Calculated properties

* Ag2MgGeTe4 in I-4, temperature: 600, carriers: electrons, doping: 19: r2SCAN Fröhlich scattering rate for electrons in the pristine material at 600 K 46.7 per ps, deformation potential Ξ of the conduction band 3.0 eV, clamped-ion permittivity ε_∞ used for AMSET transport calculations 9.9